DFT results

B2 CdCa / r²SCAN+rVV10 / formation energy -0.4 eV/atom
intermetallic CaPt<sub>6</sub>Ga<sub>4</sub> in #187 / r2SCAN / formation energy -0.8 eV/atom
LiAu2Cd in I-4m2 / r2SCAN / formation energy -0.4 eV/atom
intermetallic Cr<sub>7</sub>Re<sub>6</sub> in #166 / PBEsol / formation energy 0.0 eV/atom